Calculated properties

compound; system; method; remark; thermodynamic energy threshold E_thr at 0 K [eV]
the gas-phase dissociative electron attachment e⁻ + ZrCl3(acac) → ZrCl3 + acac⁻; acac: acetylacetonato; PBE0-D3(BJ)//ωB97X-D3(BJ); not checked against measurements; 2.38
gas-phase negative ion formation via e⁻ + ICl2 → ICl + Cl⁻; -; ωB97M-V//ωB97X-D3(BJ); not checked against measurements; -2.76
the gas-phase dissociative ionization e⁻ + GeF2(NH2) → GeF(NH2)⁺ + F + 2 e⁻; -; r²SCAN-D4//ωB97X-D3(BJ); not checked against measurements; 12.90
gas-phase dissociative electron attachment e⁻ + TaCl4(NMe2) → TaCl3(NMe2) + Cl⁻; -; r²SCAN-D4//ωB97X-D3(BJ); not checked against measurements; 0.33